B2GP-PLYP-D3(BJ)//ωB97X-D3(BJ) predicts that Cl⁻ formation from gaseous Si2Cl6 by electron-induced ion-pair dissociation, leaving Si(SiCl3)Cl2⁺ (remark: not checked against measurements) has a thermochemical threshold E_th(0 K) of 8.54 eV.